DFT results

rev-vdW-DF2 run on the reaction CH2CHC* → CHCHC* + H* on Rh(211) finished: transition-state C–H bond length for the bond being broken = 1.57 Å, magnitude of the TS imaginary frequency with the slab atoms held fixed = 807 cm^-1, net adsorbate charge at the transition state from Bader analysis = -0.45 e, ZPE correction to Ea,fwd = -0.12 eV
rev-vdW-DF2 run on CH3CHCHC(CH3)O* → CH3CCHC(CH3)O* + H* on Al/Rh-terminated RhAl(110) finished: transition-state C–H bond length for the bond being broken = 1.73 Å, magnitude of the TS imaginary frequency with the slab atoms held fixed = 744 cm^-1, net adsorbate charge at the transition state from Bader analysis = -0.91 e, ZPE correction to Ea,fwd = -0.16 eV
rev-vdW-DF2 run on reaction cyclo[C(CH2CH3)CH2CH2CHCH]* → EtCpH* + H* on Al/Ni-terminated NiAl(110), EtCpH: 1-ethylcyclopentadiene finished: transition-state C–H bond length for the bond being broken = 1.59 Å, magnitude of the TS imaginary frequency with the slab atoms held fixed = 485 cm^-1, net adsorbate charge at the transition state from Bader analysis = 0.01 e, ZPE correction to Ea,fwd = -0.18 eV
rev-vdW-DF2 run on reaction Ru(EtCp)2* → Ru(cyclo[C(CHCH3)CHCHCHCH])(EtCp)* + H* on Ru(0001) precovered with 3.8 NH per nm², 1.59 nm² surface supercell finished: transition-state C–H bond length for the bond being broken = 1.44 Å, magnitude of the TS imaginary frequency with the slab atoms held fixed = 858 cm^-1, net adsorbate charge at the transition state from Bader analysis = -0.16 e, ZPE correction to Ea,fwd = -0.15 eV
rev-vdW-DF2 run on CH2OH* → CHOH* + H* on Ni/Si-terminated NiSi(111) (remark: the barrier may be too low, as DFT didn't follow the whole path) finished: transition-state C–H bond length for the bond being broken = 1.84 Å, magnitude of the TS imaginary frequency with the slab atoms held fixed = 633 cm^-1, net adsorbate charge at the transition state from Bader analysis = -0.76 e, ZPE correction to Ea,fwd = -0.15 eV
rev-vdW-DF2 run on the reaction CH2CC* + O* → CHCC* + OH* on W(110) finished: transition-state C–H bond length for the bond being broken = 1.63 Å, H-O bond length in the transition state (forming bond) = 1.17 Å, magnitude of the TS imaginary frequency with the slab atoms held fixed = 1227 cm^-1, net adsorbate charge at the transition state from Bader analysis = -2.29 e, ZPE correction to Ea,fwd = -0.13 eV
rev-vdW-DF2 run on the reaction Ti(C6H6)2* → Ti(cyclo[CCHCHCHCHCH])(C6H6)* + H* on Si-terminated C49-TiSi2(021) (axes a < c < b) finished: transition-state C–H bond length for the bond being broken = 1.70 Å, magnitude of the TS imaginary frequency with the slab atoms held fixed = 220 cm^-1, net adsorbate charge at the transition state from Bader analysis = -0.28 e, ZPE correction to Ea,fwd = -0.13 eV
rev-vdW-DF2 run on reaction Mo(PhMe)2* → Mo(cyclo[C(CH2)CHCHCHCHCH])(PhMe)* + H* on Mo(110) finished: transition-state C–H bond length for the bond being broken = 1.46 Å, magnitude of the TS imaginary frequency with the slab atoms held fixed = 943 cm^-1, net adsorbate charge at the transition state from Bader analysis = -0.77 e, ZPE correction to Ea,fwd = -0.13 eV